{"formula": "Sn3WS5Se3", "sg": "Cm, No. 8", "case": "P on the S site (site 1 of 3), on 1 of 10 sublattice sites", "xc": "PET-OMat-S (machine-learned potential)", "substitutional energy [eV]": 1.4}